First-principles data

Within ωB97X-D3(BJ), the entrance-channel complex of the gas-phase ReCl5 + SiH2Cl2 → ReHCl4 + SiHCl3 exchange reaction (multiplicity = 3) is found to have a Si-Cl distance (bond that the reaction forms) of 3.46 Å and a Si-Cl Mayer bond order (bond that the reaction forms) of 0.04.